Formula, Space group, Functional, Remark, Electron effective mass [electron masses]
Be4CdZn3S8, P3m1, HLE16, -, 0.70
NbV2Mn3Al6, Imm2, SCAN+rVV10, -, 0.58
Na2SnGeI6, R3, PBEsol, doubtful, 0.43
BiGaSb2S6, R3m, HSE06+D3(BJ), -, 0.28